Hf5NbC3 [#157] / GGA-PBEsol / theoretical band gap 0.0 eV
Pb2Hg2S3Te [#38] / GGA-PBEsol (remark: doubtful: the gap is so narrow that the bands may be inverted) / mean electron mass 0.27 electron masses
Ge2SeTe, sheet, -0.75% biaxial strain in its plane / vdW-DF-cx / energy relative to the unstrained cell 1.152 meV/atom / mean in-plane stress, positive in tension -0.512 N/m
TlAuSe [#63] / WC / theoretical smallest direct gap 0.412 eV